DFT results

Within r²SCAN+rVV10, the etch step (*Ge)(*GeH)GeF2 + H2O(g) → (*GeH)GeF2(OH) + *GeH (H2O breaking the Ge-Ge back bond; once the site has reacted with 1 HF) on slab of Ge(110) whose top-layer atoms are each capped with one H (1.36 nm² cell) (remark: not checked against measurements) is found to have an adsorption energy before reaction (negative if bound) of -0.29 eV and a reaction energy (from the separated reactants to the product) of -0.26 eV.
acetic acid adsorbed on bare 4H-SiC(11-20) (coverage 0.93 per nm², intact) was studied in HSE06-D3//r²SCAN+rVV10 (remark: the same calculation in r2SCAN+rVV10 missed its lab check; at best metastable, as a reacted form is lower in r2SCAN+rVV10), where its adsorption energy (negative if bound) equals -2.34 eV.
Within ωB97M-V/SMD//B3LYP-D4, the aqueous cleavage of the Ti-N bond of Ti(OOH)(OH)2-NHTi(OH)3 (a cluster model of titanium nitride in peroxide) by H2O2 (keeping its O-O bond) (3 further explicit waters, etchant at 1 mol/L, a path on which the metal first binds the new group) (remark: this method missed its lab check; includes the metal's uptake of water; the metal may hold too few waters; forms with a further bridge, which can be much lower, were left out) is found to have an electronic energy of the reactant complex relative to the separated reactants of -85.3 kJ/mol, an electronic energy of the first transition state relative to the separated reactants (Ti-O forms) of -62.6 kJ/mol, an electronic energy of the first intermediate relative to the separated reactants (with the bond whole and a new group other than water on the metal) of -67.9 kJ/mol, an electronic energy of the second transition state relative to the separated reactants (H transfer) of -74.8 kJ/mol, an electronic energy of the second intermediate relative to the separated reactants (with the bond whole and a new group other than water on the metal) of -112.9 kJ/mol and an electronic energy of the third transition state relative to the separated reactants (H transfer) of -94.6 kJ/mol.
a C vacancy with added 2 H near the interface of nitrided SiO2 on the polar faces of 4H-SiC (3.8 Å into the 4H-SiC from interface 1, the Si face, (0001), of 4H-SiC against nitrided SiO2) was studied in DFT (r2SCAN) (remark: one site in one model; not checked against measurements), where its binding energy (positive if bound) relative to 2 free H atoms (charge +2 before and after) equals 4.96 eV, its binding energy (positive if bound) relative to 2 free H atoms (charge +1 before and after) equals 4.94 eV, its binding energy (positive if bound) relative to 2 free H atoms (charge 0 before and after) equals 4.96 eV, its binding energy (positive if bound) relative to 2 free H atoms (charge -1 before and after) equals 4.60 eV, its binding energy (positive if bound) relative to 2 free H atoms (charge -2 before and after) equals 4.08 eV and its binding energy (positive if bound) relative to 2 free H atoms (Fermi level at the VBM of 4H-SiC) equals 4.96 eV.